Within RPBE, a Si DB backed by three Si atoms near the Si(001)/HfO2 interface (0.7 Å into the Si from interface 2, the lower (001) face of Si against HfO2, total charge 0, reaction: Si-H → bare Si + H in a nearby bond) (remark: one path at one site in one model; the same calculation in HSE06 missed its lab check) is found to have an Ea,fwd of 1.68 eV.
Within DD-PBE0 on HSE06 geometries, nickel at an interstitial site in 4H-carborundum (P63mc, no. 186) (4H polytype, charge +1, spin 1/2, about Cs symmetry, nucleus: Ni with 4 C at 1.90 to 2.07 Å and 6 Si at 2.22 to 2.37 Å, part of the defect and with the most spin) is found to have a net spin within the atom's Voronoi cell of 0.518 electrons.
The mean line of the regular Si atoms inside the amorphous SiO2 in a stack of a-SiO2/β-Ga2O3(001) was studied in PBEsol on HSE06 geometries (remark: one small model of the interface; the frozen core made Si's shifts 12% too large in test molecules), where its standard deviation of the site-resolved initial-state Si 2p XPS shifts equals 0.17 eV.
Within ωB97M-V//ωB97X-D3(BJ), gaseous Ir(Me-amd)(cod) (name: (1,5-cyclooctadiene)(N,N'-dimethylacetamidinato)iridium) (remark: not checked against measurements) is found to have a vertical ionization energy of 6.62 eV and an adiabatic ionisation potential (AIP) of 6.38 eV.
the gas-phase dissociative ionization e⁻ + InCl3(py) → InCl3⁺ + pyridine + 2 e⁻ (py: pyridine) was studied in B2GP-PLYP-D3(BJ)//ωB97X-D3(BJ) (remark: not checked against measurements), where its thermodynamic energy threshold E_thr at 0 K equals 12.50 eV.
An O vacancy (charge +1; the missing O was bonded to 1 Ga and 2 Zn; nearest metals Zn at 1.5 Å, Ga at 2.0 Å, Zn at 2.8 Å, Ga at 3.0 Å and Zn at 3.1 Å) in amorphous Ga-Zn oxide (Ga:Zn = 2:1) was studied in DFT (r2SCAN) (remark: not checked against measurements; a learned potential made the glass; this form is never the stable one in HSE06), where its standard deviation σ of the entire In, Ga and H hyperfine pattern in ESR equals 26.0 mT, its standard deviation of the full EPR spectrum due to In, Ga and H hyperfine splittings excluding the largest-contributing nucleus equals 2.2 mT and its PR_spin (fraction of cell, ≈170 atoms) equals 0.047.
Within RPBE on rescaled rev-vdW-DF2 geometries, a substitutional Co atom in the top layer of Ir(111) (remark: the same calculation in rev-vdW-DF2 missed its lab check on pure metals) is found to have a substitution energy relative to bulk Ir and ferromagnetic bulk Co of 0.15 eV and a segregation energy ΔE_seg referenced to a like site 4.4 Å beneath the surface (negative values favour this site) of 0.00 eV.
A C atom (in C3H9O3Si; bonded to 3 H and O) of the adsorbed product of the step O-SiMe3* + O3 → O-SiMe2(OOOMe)* (earlier: SiMe3(NMe2) binds at O-H and loses NMe2 as HNMe2) on SiO2(101) (α-cristobalite, single SiOH: 4.9 nm⁻²) (surface coverage 0.61 nm⁻²) was studied in PBEsol ΔSCF on r2SCAN+rVV10 geometries (remark: its lab check passed, but had no case like this; the product may have lower forms), where its C 1s core-electron binding energy (CEBE) from the adsorbate-free substrate's vacuum level on a scale anchored to one measured line equals 292.41 eV.
the Σ19 (116)[1-10] symmetric tilt grain boundary in fcc Rh was studied in PBEsol + Landauer transport (remark: the same calculation in r2SCAN missed its lab check; may depend on the cell's size; may include another fault beside the boundary), where its AR equals 0.467 fΩ m², its average electron reflection coefficient equals 52.4 % and its Landauer conductance per unit cross-sectional area equals 1.123 ×10¹⁵ S/m².
Within DD-RSH-CAM, substitutional copper on the titanium site in rhombohedral barium metatitanate (remark: less sure for a partly filled d or f shell; this method missed its lab check) is found to have a double acceptor level (-1/-2) above Ev of 0.97 eV, a double acceptor level (-1/-2) below Ec of 4.33 eV, a triple acceptor level (-2/-3) above Ev of 4.52 eV and a triple acceptor level (-2/-3) below Ec of 0.78 eV.
Within hybrid DFT (HSE06), a vacancy on the oxygen sublattice paired with a vacancy on the oxygen sublattice in HfSiO4 (hafnium(IV) silicate) (I41/amd, no. 141) (charge +1, spin 1/2, about C2v symmetry, nucleus: Si with 2 O at 1.66 Å, with the most spin) (remark: the isotropic part lacks core polarization) is found to have an isotropic hyperfine interaction with the ²⁹Si nucleus of 54.7 MHz and a ²⁹Si anisotropic HFCC A_aniso (A∥ = A_iso + 2A_aniso) of -38.9 MHz.
Within harmonic transition-state theory on r2SCAN+rVV10//rev-vdW-DF2, SiH2OH* → SiHOH* + H* on Mo(321) (remark: the same calculation in rev-vdW-DF2 missed its lab check on barriers) is found to have a log10 of the rate constant of the forward reaction in s⁻¹ at 200 °C of 12.9, a log10 of the rate constant of the forward reaction in s⁻¹ at 300 °C of 12.9, a log10 of the rate constant of the forward reaction in s⁻¹ at 400 °C of 13.0 and a log₁₀(k_−1/s⁻¹), reverse step, per site with θ = 1 for each reacting adsorbate, T = 300 °C of 8.6.
Within harmonic transition-state theory on optB88-vdW//rev-vdW-DF2, AlH2(N(CH3)2)* → AlH(N(CH3)2)* + H* on Al/Ni-terminated NiAl(110) (remark: the same calculation in rev-vdW-DF2 missed its lab check on barriers) is found to have a log10 of the rate constant of the forward reaction in s⁻¹ at 200 °C of 12.1, a log10 of the rate constant of the forward reaction in s⁻¹ at 300 °C of 12.4, a log10 of the rate constant of the forward reaction in s⁻¹ at 400 °C of 12.6, a log₁₀(k_−1/s⁻¹), reverse step, per site with θ = 1 for each reacting adsorbate, T = 300 °C of 11.8 and a log10 γ at 300 °C, γ = reaction probability per gas-surface collision of 0.0.
LaPt (Cmcm, no. 63) was studied in LAK (remark: not checked against measurements), where its ρ₀λ product along a (constant mean free path approximation) equals 11.3 ×10⁻¹⁶ Ω m², its ρ₀λ product along b (constant mean free path approximation) equals 15.2 ×10⁻¹⁶ Ω m², its (ρ₀λ)_c, constant mean free path equals 8.56 ×10⁻¹⁶ Ω m² and its direction-averaged ρ₀λ product (constant mean free path approximation) equals 11.1 ×10⁻¹⁶ Ω m².
the gas-phase ion-pair formation e⁻ + YCl3(NCMe) → YCl2(NCMe)⁺ + Cl⁻ + e⁻ (NCMe: acetonitrile) was studied in ωB97M-V//ωB97X-D3(BJ) (remark: not checked against measurements), where its thermodynamic energy threshold E_thr at 0 K equals 7.28 eV.
Within DFT (PBEsol), interstitial H in a stack of amorphous Ta2O5 between TiN(001) electrodes (1.1 Å from the electrode's outer plane at interface 1, 8.6×10¹³ per cm²) (remark: one site in one model) is found to have an electrons donated by the defect to the electrode (Bader) of 0.34 and a QTAIM atomic charge of H of 0.42 e.
Within transition-state theory on rev-vdW-DF2//r2SCAN+rVV10 (no better than guessing on published processes), the initial uptake of methoxo(methyl)bis(methylcyclopentadienyl)hafnium with no inhibitor on bare Cu(111) versus amorphous Ta2O5 with 4.7 OH per nm² (precursor at 10 Pa) (remark: this method missed its lab check on sticking probabilities; first steps on ideal surfaces, not a film's selectivity; one patch of a glass that a learned potential made; the limits are for a further step that takes 1 s or no time; the slab has a lower form; this approach missed its lab check on selectivity; uptake on Cu(111) may be too high) is found to have a lower bound on the orders of magnitude by which uptake is faster on Cu(111) than on Ta2O5 at 150 °C of -11.7, a lower bound on the orders of magnitude by which uptake is faster on Cu(111) than on Ta2O5 at 250 °C of -10.8, a lower bound on the orders of magnitude by which uptake is faster on Cu(111) than on Ta2O5 at 350 °C of -9.5, a maximum log10 ratio of uptake rates, Cu(111) over Ta2O5, at 150 °C (upper bound) of -3.4, a maximum log10 ratio of uptake rates, Cu(111) over Ta2O5, at 250 °C (upper bound) of -4.1 and a maximum log10 ratio of uptake rates, Cu(111) over Ta2O5, at 350 °C (upper bound) of -3.9.
Within LAK ΔSCF on r2SCAN geometries, a Ga atom (with a share of the trapped electrons; neighbours O at 1.85, 1.86 and 1.88 Å; nearest metal In at 2.69 Å; 1.16 Å from the defect) at an O vacancy (charge 0; the missing O was bonded to 2 In and 1 Ga; nearest metals Ga at 1.2 Å, In at 1.8 Å, In at 2.6 Å, Ga at 3.3 Å and Zn at 3.6 Å) in amorphous InGaZnO4 of low density (5.53 g/cm³) (remark: not checked against measurements; a learned potential made the glass) is found to have a Ga 2p BE shift vs. mean Ga BE of the defect-free film of -0.87 eV.
Within DFT (r2SCAN), the polar Pca2₁ phase of Hf0.5Zr0.5O2 with 6.25 cat.% Ba and compensating vacancies on 3.12% of O sites (stress-free, single Hf15Zr15Ba2O62 special quasirandom structure, collective polarization reversal through the Pbcm intermediate with oxygen crossing the cation planes) (remark: not checked against measurements) is found to have a ferroelectric switching barrier of 133.8 meV per formula unit, an E_reversed − E_initial (dopants fixed in place) of 0.2 meV per formula unit and a Psp (half the switching charge along c) of 61.7 μC/cm2.
Hf0.5Zr0.5O2 in the tetragonal P42/nmc structure with Ca replacing 3.12% of the cations, charge-balanced by vacancies on 1.56% of the O sites (polar-phase (001) in-plane lattice, ε∥ = -3%, this phase in its lowest-energy epitaxial orientation, single quasirandom Zr16Hf15CaO63 supercell) was studied in DFT (PBEsol) (remark: not checked against measurements), where its average high-frequency dielectric constant ε∞ equals 5.32.
OTi6 (P-31m, no. 162) (r2SCAN-optimized geometry) was studied in r2SCAN + Boltzmann transport with a constant relaxation time (remark: this method missed its lab check on Hall coefficients for a constant mean free path; the mean Hall coefficient's sign depends on the scattering that is assumed; so anisotropic that a polycrystal's value can lie far from the mean), where its weak-field ordinary Hall coefficient at 295 K with the magnetic field along the a axis equals -1.95 ×10⁻¹⁰ m³/C, its initial slope dρ_H/dB of the ordinary Hall resistivity at 295 K for B ∥ c (negative if electron-like) equals -1.24 ×10⁻¹⁰ m³/C and its directionally averaged low-field Hall coefficient R0 at T = 295 K equals -1.71 ×10⁻¹⁰ m³/C.
Within HSE06 on r2SCAN geometries, a Zn atom (bonded to 5 O; 2.87 Å from the defect) at interstitial H (charge +1; as a hydroxyl; nearest metals Zn at 2.3 Å, Ga at 2.4 Å, Ga at 2.7 Å, Zn at 2.9 Å and Zn at 3.1 Å) in amorphous phase of In-Ga-Zn-O with 1:1:2 cation stoichiometry (remark: such values missed their lab check; a learned potential made the glass; includes a lasting rearrangement of the glass) is found to have an electric quadrupole interaction constant C_Q(⁶⁷Zn) of 32.8 MHz.
Within DFT (r2SCAN), a single K interstitial in amorphous sp² BN (Fermi energy at midgap) (remark: not checked against measurements; the glass is a bond-switching model; the guest binds to a flaw of the glass in some cells) is found to have a ground-state charge state of 1 e.
Within DFT (r2SCAN), an O atom (bonded to 3 In and 1 Ga; 2.96 Å from the defect) at interstitial H (charge +1; as a hydroxyl; nearest metals In at 2.7 Å, In at 2.7 Å, In at 2.9 Å, Ga at 2.9 Å and In at 3.0 Å) in a-In-Ga-O (cation ratio In:Ga = 1:1) (remark: not checked against measurements; a learned potential made the glass; without the cell's charged background, about 0.2 eV higher per unit of positive charge; with the core hole its sign may differ) is found to have an O 1s XPS binding energy shift (initial-state approximation) referenced to the mean of all O sites in the defect-free film of -0.07 eV and an O 1s binding energy shift in the initial-state approximation, relative to the same atom without the defect of -0.18 eV.